With r2SCAN+rVV10 with HSE06 band edges, we obtain for R-3m RbDyS2(11-20) on Pnma Ca2Ge(001) (remark: 4f levels left out) a valence offset (film less substrate) of -3.08 eV and a conduction offset (film less substrate) of -0.639 eV. Calculations on zirconium(0001) [P6_3/mmc] grown on lanthanum ferrite (110) [Pnma] with r2SCAN+rVV10 yield a shortest distance across of 2.06 Å and an interface dipole of 1.04 eV. With r2SCAN+rVV10 with HSE06 band edges, we obtain for the rhodium(100)/1L arsenene contact (remark: the sheet didn't stay whole; this method failed a lab check: a barrier's change between two contacts, against spectra) an electron barrier of 0.961 eV and a hole barrier of 1.14 eV. Calculations on titanium aluminide (101) [P4/mmm] grown on scandium niobate (010) [P2/c] with r2SCAN+rVV10 (remark: this method failed a lab check: work of separation) yield a work of separation of 1.81 J/m². Calculations on monolayer lanthanum oxybromide stacked on monolayer MoSTe with r2SCAN+rVV10 with HSE06 band edges yield an electron barrier from the lower sheet into the upper of 0.855 eV. With r2SCAN, we obtain for dimolybdenum carbide deposited on aluminum arsenide (001) an interface energy of 1.99 J/m². With r2SCAN, we obtain for palladium monosilicide deposited on AlGaAs2(001) an interface energy of 0.877 J/m². With r2SCAN+rVV10, we obtain for Pm-3m SrTiO3(100) on I-42d ZnSnP2(100), fit 2 a work of separation of 0.402 J/m², a shortest distance across of 1.66 Å and an interface dipole of -2.86 eV. With HSE06, we obtain for Ca3AlAs3 (Pnma) a calculated band gap of 1.35 eV. With r2SCAN+rVV10 with HSE06 band edges, we obtain for monolayer zirconium disulfide stacked on monolayer molybdenum ditelluride (remark: unreliable, as it has next to no gap; this method failed a lab check: barrier for holes) a hole barrier from the lower sheet into the upper of 1.73 eV. With r2SCAN+rVV10 with HSE06 band edges, we obtain for I4/mmm In(001) on F-43m YPtSb(100) (remark: this method failed a lab check: a barrier's change between two metals on one substrate) an electron barrier of 0.639 eV and a hole barrier of 0.00381 eV. With r2SCAN+rVV10, we obtain for calcium cyanamide (01-12) [R-3m] grown on hafnium oxide (001) [P4_2/nmc] a work of separation of 1.12 J/m², a shortest distance across of 2.24 Å and an interface dipole of -1.58 eV. With r2SCAN with HSE06 band edges, we obtain for nickel germanide deposited on Ga2AsSb(110) (remark: this method failed a lab check: a barrier's change between two contacts on one III–V crystal; this method failed a lab check: a barrier's change between two nitrides or other such compounds on Si or Ge) an electron barrier of 0.143 eV and a hole barrier of 0.269 eV. Calculations on strontium fluoride (111) [Fm-3m] covered by SrIn2P2(0001) [P6_3/mmc] with r2SCAN+rVV10 with HSE06 band edges yield a valence offset (film less substrate) of 5.23 eV and a conduction offset (film less substrate) of -2.84 eV. Calculations on sodium lutetium sulfide (10-14) [R-3m] grown on copper indium diselenide (110) [I-42d] with r2SCAN+rVV10 yield a work of separation of 0.562 J/m², a shortest distance across of 2.32 Å and an interface dipole of -1.06 eV. With r2SCAN+rVV10, we obtain for ruthenium aluminide (110) on an orthorhombic perovskite-type lanthanum scandate (100) substrate (remark: this method failed a lab check: a work of adhesion's change between two substrates) a work of separation of 1.44 J/m², a work of adhesion (at most twice the metal's surface energy) of 1.44 J/m² and a contact angle of 118 degrees. With r2SCAN+rVV10, we obtain for F-43m CuBr(110) on C2/m Ga2O3(100) a work of separation of 0.221 J/m², a shortest distance across of 1.98 Å and an interface dipole of 0.344 eV. With r2SCAN+rVV10 with HSE06 band edges, we obtain for I-42d MgSiAs2(001) on Pm-3m BaSnO3(100) a valence offset (film less substrate) of 2.38 eV and a conduction offset (film less substrate) of 1.55 eV. Calculations on indium nitride (10-10) [P6_3mc] covered by strontium orthovanadate (01-12) [R-3m] with r2SCAN+rVV10 with HSE06 band edges yield a valence offset (film less substrate) of -2.78 eV and a conduction offset (film less substrate) of 1.77 eV. With r2SCAN+rVV10 with HSE06 band edges, we obtain for titanium dioxide (101) [P4_2/mnm] covered by praseodymium aluminate (10-11) [R-3c] (remark: 4f levels left out) a valence offset (film less substrate) of 0.117 eV and a conduction offset (film less substrate) of 2.19 eV. With r2SCAN+rVV10, we obtain for dizirconium silicide (211) [I4/mcm] grown on ruthenium(10-10) [P6_3/mmc] a work of separation of 5.20 J/m², a shortest distance across of 2.36 Å and a contact potential of -0.781 eV. Calculations on K(110) on KTaO3(110) (cubic perovskite structure) with r2SCAN+rVV10 yield a spacing of 1.34 Å. With r2SCAN+rVV10, we obtain for boron nitride (0001) [P6_3/mmc] grown on cadmium sulfide (11-20) [P6_3mc] a work of separation of 0.249 J/m², a shortest distance across of 3.25 Å and an interface dipole of -0.230 eV. Calculations on a SiGe (Ge content 40.625%)/SiGe (Ge content 9.375%) heterostructure, (001) orientation, at the in-plane lattice constant of Si with HSE06 with spin–orbit coupling yield an electron barrier from the first layer into the second of -0.113 eV, a hole barrier from the first layer into the second of 0.328 eV, a calculated first layer's gap of 0.831 eV and a calculated second layer's gap of 1.05 eV. With r2SCAN+rVV10, we obtain for discandium carbide (0001) [P-3m1] grown on copper indium oxide (11-20) [R-3m], fit 2 a shortest distance across of 2.02 Å and an interface dipole of 0.546 eV. With r2SCAN+rVV10 with HSE06 band edges, we obtain for Amm2 KNbO3(010) on Fm-3m Mg2Ge(110), fit 2 a valence offset (film less substrate) of -3.54 eV and a conduction offset (film less substrate) of -0.676 eV. With r2SCAN, we obtain for Al5Cu2Nd (Immm) an energy given off on taking up solid Mg of 0.14 eV per Mg atom and a mass that the first step takes up as Mg of 6.0 %. Calculations on P-3c1 Mg4Ta2O9(0001) on F-43m CdTe(111)A, fit 2 with r2SCAN+rVV10 yield a work of separation of 0.598 J/m², a shortest distance across of 2.53 Å and an interface dipole of -1.06 eV. With r2SCAN+rVV10, we obtain for P4/nmm BaHfN2(001) on Pm-3m KMgF3(110), fit 3 a work of separation of 0.384 J/m², a shortest distance across of 2.69 Å and an interface dipole of -0.588 eV. With r2SCAN+rVV10, we obtain for gallium arsenide (110) [F-43m] grown on scandium aluminate (100) [Pnma] a work of separation of 0.585 J/m², a shortest distance across of 1.96 Å and an interface dipole of 0.750 eV. With r2SCAN+rVV10 with HSE06 band edges, we obtain for F-43m CdTe(111)A on P63/mmc MoTe2(0001), fit 2 a valence offset (film less substrate) of -0.579 eV and a conduction offset (film less substrate) of -0.496 eV. In the lab, the interface of MoTe2 with CdTe (zincblende) shows a valence band offset of 0.03 eV (MoTe2's edge is the higher, textured CdTe(111) film on MoTe2(0001), photoemission). With r2SCAN+rVV10, we obtain for Imma Zn2SnO4(010) [spinel (110)] on P21/c As2Se3(010) a work of separation of 0.672 J/m², a shortest distance across of 1.83 Å and an interface dipole of -0.206 eV.